Simulation summary

Formula  System  Functional  Computed band gap Eg [eV]
cadmium(II) selenide (CdSe)  (10-10)-oriented film, thickness ≈ 15 Å, S substituted for the outermost Se  PBE0@PBE  2.57